Simulation summary

According to PBEsol ΔSCF on r2SCAN+rVV10 geometries, a surface Hf atom (bonded to 6 O, and to N of the adsorbate; 1.9 Å below the adsorbate-free surface's top heavy atom) beside intact adsorbed NF3 on hydroxylated monoclinic HfO$_{2}$ (-111) facet with 2.3 terminal OH and 2.3 μ-OH groups per nm² (coverage = 0.76/nm2) (remark: its lab check passed, but had no case like this; its calibration, in a metal, may not carry over; at best metastable, as a reacted form is lower; less sure for a transition metal in a compound) has a BE(Hf 4f7/2) relative to E$_{vac}$ of the surface prior to adsorption (single-line experimental calibration) of 21.15 eV.